DFT results

Formula	System	Theory	Remark	Harmonic wavenumber [cm-1]
SiO₂(101) (α-cristobalite, 4.9 single silanols/nm²)	band of the Si-O stretch of OH bonded to Si (mixed with the bend of OH bonded to Si; motion of the slab's own bonds; the lower in wavenumber of 2 such; one mode per cell) at the reacting site before the step O-MoCl4* + H2O → O-MoCl3(OH)* + HCl (earlier: MoCl5 binds at O-H and loses Cl as HCl), simulation cell of 1.6 nm²	rev-vdW-DF2	such values missed their lab check in r2SCAN+rVV10	882